Compound & System & Theory & Remark & ⟨ε$_∞$⟩ \\
\hline
monoclinic (P21/c) ZrO2 with Se on 6.25% of the anion sites & relaxed lattice, Zr$_{32}$O$_{60}$Se$_4$ simulation cell & hybrid DFT (HSE06) & not checked against measurements & 5.16 \\
Si-substituted HfO$_2$ with the tetragonal P42/nmc structure and an Si cation fraction of 6.25% & coherent with the (001) plane of the polar phase at -1% biaxial strain, in its own most stable orientation, one SQS supercell (Hf$_{30}$Si$_2$O$_{64}$) & r2SCAN+rVV10 & not checked against measurements; the tetragonal cell is distorted, and is tetragonal only on average & 4.63 \\
monoclinic (P21/c) HfO2 with Zr on 50% of the cation sites, with the dopants filling adjacent cation planes in turn, normal to the polar phase's a axis & stress-free, Hf16Zr16O64 cell & DFT (r2SCAN) & not checked against measurements & 4.70 \\
tetragonal (P42/nmc) Hf0.5Zr0.5O2 with La on 18.8% of the cation sites and compensating vacancies on 4.69% of the O sites & stress-free, one quasi-random Hf13Zr13La6O61 cell & hybrid DFT (HSE06) & not checked against measurements; the tetragonal cell is distorted, and is tetragonal only on average; nearer to cubic than to tetragonal & 4.45 \\
tetragonal (P42/nmc) ZrO2 with Dy on 18.8% of the cation sites and compensating vacancies on 4.69% of the O sites & stress-free, one quasi-random Zr26Dy6O61 cell & r2SCAN+rVV10 & not checked against measurements; nearer to cubic than to tetragonal & 4.89 \\
Sc/Mo co-doped tetragonal ZrO$_2$ (P42/nmc) with 6.25% Sc and 3.12% Mo on the cation sites & no applied stress, one SQS realization with cell contents Zr$_{29}$Sc$_2$MoO$_{64}$ & DFT (PBEsol) & not checked against measurements & 5.63 \\
monoclinic ZrO$_2$, space group P21/c, with Gd on 6.25% and Nb on 6.25% of cation sites & no applied stress, one SQS realization with cell contents Zr$_{28}$Gd$_2$Nb$_2$O$_{64}$ & r2SCAN+rVV10 & not checked against measurements & 4.96 \\
tetragonal P42/nmc ZrO$_2$ co-doped with V on 12.5% of cation sites and N on 6.25% of anion sites & no applied stress, one SQS realization with cell contents Zr$_{28}$V$_4$O$_{60}$N$_4$ & DFT (r2SCAN) & not checked against measurements; the tetragonal cell is distorted, and is tetragonal only on average & 5.45 \\
monoclinic (P21/c) ZrO2 with Al on 6.25% of the cation sites and F on 3.12% of the anion sites & stress-free, one quasi-random Zr30Al2O62F2 cell & r2SCAN+rVV10 & not checked against measurements & 4.72 \\
ZrO$_2$ with the monoclinic P21/c structure, Mn acceptors on 6.25% of the cation sublattice, O-site vacancies (3.12%) providing charge compensation & no applied stress, one SQS realization with cell contents Zr$_{30}$Mn$_2$O$_{62}$ & hybrid DFT (HSE06) & not checked against measurements & 4.44 \\
La/Nb co-doped tetragonal HfO$_2$ (P42/nmc) with 6.25% La and 6.25% Nb on the cation sites & no applied stress, one SQS realization with cell contents Hf$_{28}$La$_2$Nb$_2$O$_{64}$ & hybrid DFT (HSE06) & not checked against measurements; the tetragonal cell is distorted, and is tetragonal only on average & 4.49 \\
tetragonal (P42/nmc) ZrO$_2$ co-doped with Gd on 6.25% and Sc on 6.25% of the cation sites, with compensating vacancies on 3.12% of the O sites & no applied stress, one SQS realization with cell contents Zr$_{28}$Gd$_2$Sc$_2$O$_{62}$ & DFT (PBEsol) & not checked against measurements & 5.46 \\
La/P co-doped tetragonal HfO$_2$ (P42/nmc) with 9.38% La and 9.38% P on the cation sites & no applied stress, one SQS realization with cell contents Hf$_{26}$La$_3$P$_3$O$_{64}$ & r2SCAN+rVV10 & not checked against measurements; the tetragonal cell is distorted, and is tetragonal only on average & 4.50 \\
t-ZrO$_2$:Mg (P42/nmc) with 3.12% Mg on the cation sublattice and 1.56% charge-compensating V_O on the O sublattice & coherent with the (001) plane of the polar phase at -2% biaxial strain, in its own most stable orientation, one SQS supercell (Zr$_{31}$MgO$_{63}$) & DFT-LDA & not checked against measurements & 5.52 \\
B-substituted polar orthorhombic ZrO$_2$ with B on 6.25% of cation sites and 1.56% of the O sites vacant to compensate it & no applied stress, one SQS realization with cell contents Zr$_{30}$B$_2$O$_{63}$ & hybrid DFT (HSE06) & not checked against measurements & 4.53 \\
Ba/Nb co-doped tetragonal HfO$_2$ (P42/nmc) with 3.12% Ba and 6.25% Nb on the cation sites & no applied stress, one SQS realization with cell contents Hf$_{29}$Nb$_2$BaO$_{64}$ & DFT-LDA & not checked against measurements; the tetragonal cell is distorted, and is tetragonal only on average & 5.31 \\
monoclinic (P21/c) ZrO2 with La on 12.5% of the cation sites and compensating vacancies on 3.12% of the O sites, with the dopants clustered on neighbouring sites & relaxed lattice, Zr$_{28}$La$_4$O$_{62}$ simulation cell & DFT-LDA & not checked against measurements; a more distorted form of the stress-free monoclinic phase is lower & 5.19 \\
sub-stoichiometric tetragonal ZrO$_2$ (P42/nmc) with 1.56% uncompensated vacancies on O sites & epitaxially matched to polar-phase (111) at -2% in-plane biaxial strain, oriented to minimize its own energy, Zr$_{32}$O$_{63}$ cell & DFT (PBEsol) & not checked against measurements & 5.81 \\
sub-stoichiometric tetragonal ZrO$_2$ (P42/nmc) with 1.56% uncompensated vacancies on O sites & relaxed lattice, Zr$_{32}$O$_{63}$ simulation cell & DFT (PBEsol) & not checked against measurements & 5.83 \\
tetragonal (P42/nmc) HfO2 with Ba on 6.25% of the cation sites and compensating vacancies on 3.12% of the O sites & stress-free, one quasi-random Hf30Ba2O62 cell & DFT-LDA & not checked against measurements; the tetragonal cell is distorted, and is tetragonal only on average & 5.09 \\
P21/c-phase ZrO$_2$ with 12.5% of cation sites Gd, 6.25% of cation sites Ce and 3.12% of O sites vacant to compensate charge & no applied stress, one SQS realization with cell contents Zr$_{26}$Gd$_4$Ce$_2$O$_{62}$ & DFT (r2SCAN) & not checked against measurements & 4.80 \\
polar Pca2₁ Hf$_{0.5}$Zr$_{0.5}$O$_2$ with cation-site fractions of 12.5% Al and 6.25% W & no applied stress, one SQS realization with cell contents Hf$_{13}$Zr$_{13}$Al$_4$W$_2$O$_{64}$ & DFT (PBEsol) & not checked against measurements & 5.27 \\
Y-substituted polar orthorhombic HfO$_2$ with Y on 12.5% of cation sites and 3.12% of the O sites vacant to compensate it & no applied stress, one SQS realization with cell contents Hf$_{28}$Y$_4$O$_{62}$ & DFT-LDA & not checked against measurements & 4.99 \\
t-Hf$_{0.5}$Zr$_{0.5}$O$_2$:Sc (P42/nmc) with 6.25% Sc on the cation sublattice and 1.56% charge-compensating V_O on the O sublattice & coherent with the (001) plane of the polar phase at 0% biaxial strain, in its own most stable orientation, one SQS supercell (Hf$_{15}$Zr$_{15}$Sc$_2$O$_{63}$) & DFT (r2SCAN) & not checked against measurements & 4.85 \\